Calculated properties

DD-RSH-CAM predicts that a Ti dopant on a C site (Ti_C) in 4H-silicon carbide (lattice site of multiplicity 2 and Wyckoff letter b, bonded to 4 Si, bond lengths averaging 1.88 Å) has a distance from the Ti atom to its nearest neighbour, C (charge +3) of 2.11 Å, a displacement of the Ti atom from the lattice site (charge +3) of 1.64 Å, a distance from the Ti atom to its nearest neighbour, C (charge +2) of 2.12 Å, a displacement of the Ti atom from the lattice site (charge +2) of 1.54 Å, a distance from the Ti atom to its nearest neighbour, C (charge +1) of 2.18 Å and a displacement of the Ti atom from the lattice site (charge +1) of 1.48 Å.